Simulation summary

Crystal, System, Functional, Remark, Result
amorphous SiO2 with 4.1 OH/nm², "reaction O-H* + O-AlCl2* → (O)2AlCl* + HCl (later ligand exchange; following O-H* + AlCl3 → O-AlCl2* + HCl; the grafted Al is bonded to one O and one OH of the surface), A = 1.45 nm² per surface cell", RPBE//r2SCAN+rVV10, r2SCAN+rVV10 missed its lab check on barriers; one patch of a glass that a learned potential made, activation barrier 1.24 eV
(2×1)-reconstructed Si(100) carrying one H on every dimer atom, "etch step (*Ge)(*Si)(*SiH)SiF + HF(g) → (*Ge)(*SiH)SiF2 + *SiH (HF breaking the Si-Si back bond; Ge in place of one of the site's Si neighbours), surface area of 1.18 nm² per cell", ωB97M-V//r2SCAN+rVV10, r2SCAN+rVV10 missed its lab check on barriers, activation barrier (from the adsorbed state) 1.77 eV; transition-state energy (relative to the separated reactants) 1.40 eV; reverse barrier 2.32 eV